DFT results

Compound & Space group & System & Theory & Remark & Result \\
\hline
Cu2ZnPbO4 & No. 164 & - & DFT-PBEsol & doubtful & magnetic moment 0.09 μB per atom \\
HfSO4 & - & nanosheet & DFT-PBEsol & doubtful: the gap is so narrow that the bands may be crossed or inverted & calculated band gap 0.03 eV \\